DFT results

PET-OMAD-S (machine-learned potential) predicts that SrAgCuSi2 in F222, No. 22 has a volume of 18.2 Å³/atom.